Calculated properties

Task: estimate the vdW-DF2 result for Cu2HfSe2Te (C2/m, #12) (remark: doubtful: it includes the strain energy of another functional's geometry).
Answer: heat of formation -0.58 eV per atom